First-principles data

r2SCAN+D3(BJ) predicts that PtTa2S4Se2 (space group C2/m) (uniaxial [010] strain of +1.2%) has an electronic DOS in a window of about ±0.2 eV centered on the Fermi energy of 0.130 states/eV per atom, an E_strain of 1.590 meV atom⁻¹ and an axial stress under uniaxial loading (tensile positive) of 2.123 GPa. DFT-LDA predicts that Ca5Cd4Sn (space group P4/mmm) (lattice parameters set to Ca5In4Sn values) has an electronic DOS in a window of about ±0.2 eV centered on the Fermi energy of 0.669 states/eV per atom. optB88-vdW gives PdHF6 (space group C2/m) (remark: doubtful: the average over energy may be far from the value at the Fermi level itself, and can even change the other way) an electronic DOS in a window of about ±0.2 eV centered on the Fermi energy of 0.758 states/eV per atom. LAK gives Sn3SSe2Te3 (space group P3m1) (lattice parameters set to Pt3SSe2Te3 values) (remark: doubtful) an electronic DOS in a window of about ±0.2 eV centered on the Fermi energy of 0.267 states/eV per atom. optB86b-vdW predicts that Ta2NiAs (space group P2_1/m) has an electronic DOS in a window of about ±0.2 eV centered on the Fermi energy of 0.521 states/eV per atom. mBEEF gives MoFe2Ge (space group Ama2) an electronic DOS in a window of about ±0.2 eV centered on the Fermi energy of 0.685 states/eV per atom, a near-EF spin polarization of -10.31 % and a highest spin moment of any atom of 2.863 μ_B. DFT (r2SCAN) predicts that Nb2Ir5Al (space group Pmmm) has an electronic DOS in a window of about ±0.2 eV centered on the Fermi energy of 0.336 states/eV per atom. DFT (PBEsol) predicts that Mo3Co3Cu (space group R3m) (at 4 GPa) has an electronic DOS in a window of about ±0.2 eV centered on the Fermi energy of 1.073 states/eV per atom, a near-EF spin polarization of -3.82 % and a highest spin moment of any atom of 0.797 μ_B. AM05 predicts that Zr2V2B3 (space group C2/m) (-1% equibiaxial strain in (010)) has an electronic DOS in a window of about ±0.2 eV centered on the Fermi energy of 0.649 states/eV per atom. v2-sregTM gives NbTi2S2Se4 (space group P3m1) an electronic DOS in a window of about ±0.2 eV centered on the Fermi energy of 0.438 states/eV per atom. DFT (r2SCAN) gives NbCu7 (space group Fm-3m) an electronic DOS in a window of about ±0.2 eV centered on the Fermi energy of 0.450 states/eV per atom, a near-EF spin polarization of 36.71 % and a highest spin moment of any atom of 1.036 μ_B. OFR2 predicts that Ge (space group Pm-3n) (remark: doubtful: the k-mesh, or the interpolation on it, may be too coarse) has an electronic DOS in a window of about ±0.2 eV centered on the Fermi energy of 0.481 states/eV per atom. hybrid DFT (HSE06) predicts that CaMgSb (space group I4/mmm) (-3% uniaxial strain along [001]) has an electronic DOS in a window of about ±0.2 eV centered on the Fermi energy of 0.175 states/eV per atom. DFT (r2SCAN) predicts that MnFeGe (space group Pmmn) (+1.6% equibiaxial strain in (001)) has an electronic DOS in a window of about ±0.2 eV centered on the Fermi energy of 0.517 states/eV per atom, a near-EF spin polarization of -35.92 %, a highest spin moment of any atom of 3.489 μ_B, an orbital magnetic moment of the most magnetic element of 0.017 μ_B, an E_strain of 3.705 meV atom⁻¹ and an average in-plane stress (tensile positive) of 2.501 GPa. r2SCAN+SOC predicts that Ru3Si (space group Fm-3m) has an electronic DOS in a window of about ±0.2 eV centered on the Fermi energy of 0.921 states/eV per atom, a highest spin moment of any atom of 1.709 μ_B and a maximum absolute local orbital moment of 0.063 μ_B. hybrid DFT (HSE06) gives Ti2PdNiSi4 (space group Pm) (uniaxial [010] strain of -3.6%) an electronic DOS in a window of about ±0.2 eV centered on the Fermi energy of 0.264 states/eV per atom. r2SCAN+SOC predicts that MoFeGa (space group I4mm) (remark: doubtful) has an electronic DOS in a window of about ±0.2 eV centered on the Fermi energy of 0.688 states/eV per atom. DFT (PBEsol) gives Y3PSb2 (space group P-3m1) (+1.5% biaxial strain in the (0001) plane) an electronic DOS in a window of about ±0.2 eV centered on the Fermi energy of 0.172 states/eV per atom, an E_strain of 3.767 meV atom⁻¹ and an average in-plane stress (tensile positive) of 1.562 GPa. HISS predicts that Co3RuAl2 (space group Cm) (remark: doubtful: the cell isn't fully relaxed) has an electronic DOS in a window of about ±0.2 eV centered on the Fermi energy of 0.185 states/eV per atom, a near-EF spin polarization of 49.52 % and a highest spin moment of any atom of 1.988 μ_B. r2SCAN+rVV10 gives a sheet of TaMoS2Se2 (+4% uniaxial strain along the shortest lattice vector, other dimensions fixed) an electronic DOS in a window of about ±0.2 eV centered on the Fermi energy of 0.409 states/eV per atom. hybrid DFT (HSE06) predicts that ZrRu2N (space group P4/nmm) (lattice parameters set to ZrNb2N values) has an electronic DOS in a window of about ±0.2 eV centered on the Fermi energy of 0.415 states/eV per atom, a near-EF spin polarization of 1.39 % and a highest spin moment of any atom of 1.006 μ_B. revTPSS predicts that Ga5NAs4 (space group Imm2) has an electronic DOS in a window of about ±0.2 eV centered on the Fermi energy of 0.019 states/eV per atom. DFT (PBEsol) gives Ni5PdGe3 (space group Amm2) an electronic DOS in a window of about ±0.2 eV centered on the Fermi energy of 0.327 states/eV per atom. LDA (VWN) gives TaRh2B4 (space group Immm) an electronic DOS in a window of about ±0.2 eV centered on the Fermi energy of 0.220 states/eV per atom.